Computed values

compound  theory  remark  result
MAX-phase Ti₂GaN (0001) deposited on cubic ZnSe (111)A  r²SCAN+rVV10  this method failed a lab check: work of separation  ideal work of separation (W_sep) 2.40 J/m²
hexagonal Sr (0001) deposited on hexagonal Ti₂AlC (0001)  r²SCAN+rVV10  -  ideal work of separation (W_sep) 2.01 J/m²; shortest nearest-neighbor distance across the interface 3.11 Å; contact potential difference V_CPD -1.91 eV
TiN (001) on top of TiO2-terminated BaTiO₃ (001) (cubic perovskite type)  r²SCAN+rVV10  this method failed a lab check: a work of adhesion's change between two substrates  separation work 1.74 J/m²; work of adhesion (limited to the metal's work of cohesion) 1.74 J/m²; Young–Dupré contact angle 91 degrees
cubic Ir (100) deposited on cubic TiPtGe (100)  r²SCAN+rVV10  this method failed a lab check: work of separation  ideal work of separation (W_sep) 4.50 J/m²
P6/mmm BaAg5(0001) on P4/mbm YB4(110)  r²SCAN+rVV10  -  ideal work of separation (W_sep) 2.33 J/m²; shortest nearest-neighbor distance across the interface 2.19 Å; contact potential difference V_CPD -1.88 eV
P-3m1 ZrS2(0001) on R-3m Bi2GeTe4(0001)  r²SCAN+rVV10  -  ideal work of separation (W_sep) 0.24 J/m²; shortest nearest-neighbor distance across the interface 3.53 Å; interface dipole 0.27 eV
I4/mmm Sr4P2O(001) on Ibam Ba2ZnAs2(010)  r²SCAN+rVV10  -  ideal work of separation (W_sep) 1.11 J/m²; shortest nearest-neighbor distance across the interface 3.15 Å; interface dipole 0.22 eV
Ir (001) on top of HfSi₂ (111) (C49 type)  r²SCAN+rVV10  this method failed its lab check  separation work 5.16 J/m²; work of adhesion (limited to the metal's work of cohesion) 5.16 J/m²; Young–Dupré contact angle 63 degrees